With HSE, we obtain for BaZn₄Si₃ (P4/mmm) a near-Fermi-level density of states (DOS, window half-width ≈ 0.2 eV) of 0.176 states/eV per atom.
With LDA, we obtain for YAuAgAl (F4̄3m) (on the lattice of YAuAgIn) a near-Fermi-level density of states (DOS, window half-width ≈ 0.2 eV) of 0.433 states/eV per atom and an average vF of 6.828 10⁵ m/s.
With HSE, we obtain for Ir₂CoAl₃ (P4/mmm) a near-Fermi-level density of states (DOS, window half-width ≈ 0.2 eV) of 0.167 states/eV per atom, a DOS spin polarization near EF of 16.14 %, an isotropic shear modulus μ (Hill approximation) of 125.1 GPa, a polycrystalline Young's modulus (Hill) of 310.9 GPa, a second-order elastic constant C11 of 408.6 GPa and a second-order elastic constant C12 of 112.9 GPa.
With LDA, we obtain for TaZrC (P3m1) a near-Fermi-level density of states (DOS, window half-width ≈ 0.2 eV) of 0.943 states/eV per atom and an average vF of 2.898 10⁵ m/s.
Calculations on Ti₂ZnN MAX phase (-1% biaxial strain in the (0001) plane) with r²SCAN+rVV10 yield a near-Fermi-level density of states (DOS, window half-width ≈ 0.2 eV) of 0.533 states/eV per atom, a total energy per atom referenced to zero strain of 2.877 meV atom⁻¹ and an avg. in-plane stress (+ = tension) of -3.236 GPa.
Calculations on Fe₃Pb (P6₃/mmc) with LDA yield a near-Fermi-level density of states (DOS, window half-width ≈ 0.2 eV) of 0.792 states/eV per atom, a DOS spin polarization near EF of 2.35 % and a maximum atom-resolved spin moment of 2.152 μB.
Calculations on SrPt₃Si₂ (P6/mmm) with HSE (remark: doubtful) yield a near-Fermi-level density of states (DOS, window half-width ≈ 0.2 eV) of 0.497 states/eV per atom.
Calculations on Sr₂Ru₄Si₃Ge (Amm2) (at 5 GPa) with r²SCAN yield a near-Fermi-level density of states (DOS, window half-width ≈ 0.2 eV) of 0.347 states/eV per atom.
With r²SCAN+D3(BJ), we obtain for LaCd₅ (P6/mmm) a near-Fermi-level density of states (DOS, window half-width ≈ 0.2 eV) of 0.406 states/eV per atom.
With WC, we obtain for ordered Ca₀.₅Sr₁.₅Zn (P4mm) (on the lattice of BaSr3Zn2) a near-Fermi-level density of states (DOS, window half-width ≈ 0.2 eV) of 0.886 states/eV per atom.
With r²SCAN, we obtain for Ti₅Te (C2/m) a near-Fermi-level density of states (DOS, window half-width ≈ 0.2 eV) of 0.958 states/eV per atom.
Calculations on KSr₃Zn₂ (P4mm) with WC yield a near-Fermi-level density of states (DOS, window half-width ≈ 0.2 eV) of 0.900 states/eV per atom.